First-principles data

RPBE//rev-vdW-DF2 predicts that the reaction NH2* + O* → NH* + OH* on the Al/Rh-terminated RhAl(110) surface (remark: not checked against measurements) has a ΔEr (each adsorbed species calculated separately) of 0.21 eV.
optB88-vdW//rev-vdW-DF2 predicts that the surface reaction C5* (ring) → CCCCC* on Ru(10-15) (ring-C5: a ring of bare carbon atoms) (remark: not checked against measurements) has a ΔEr (each adsorbed species calculated separately) of -1.80 eV.
r2SCAN+rVV10 predicts that the reaction Mo(cht)(CO)3 → Mo(cht)(CO)3* (between the inhibitors; Mo(cht)(CO)3 = tricarbonyl(cycloheptatriene)molybdenum) at a full inhibitor layer of ethanol (bound by EtOH → C2H5O* + ½ H2; 5.9 per nm²), less one molecule per cell, on clean Mo(110) (slab cell with a surface area of 1.54 nm²) (remark: not checked against measurements; the inhibitors move aside, over an unknown barrier; the reference layer relaxed to a lower form) has an adsorbed-product state energy with respect to the isolated reactants of -4.34 eV.
ωB97M-V//r2SCAN+rVV10 with a CCSD(T) cluster correction predicts that the reaction H* + H* → H2(g) (recombinative desorption; both atoms leave one Si atom) with both atoms from the first of two neighbouring top atoms that aren't dimerised (SiH-H and SiH-H) on hydrogen-terminated Si(001)-2×1 surface, in-plane strain −3.0% (positive = tensile) (lateral cell area of 2.22 nm²) (remark: not checked against measurements) has a reaction energy to the separated products of 1.81 eV, a ΔE_rxn (adsorbed products, before desorption) of 1.75 eV and a desorption energy of the gaseous product of 0.06 eV.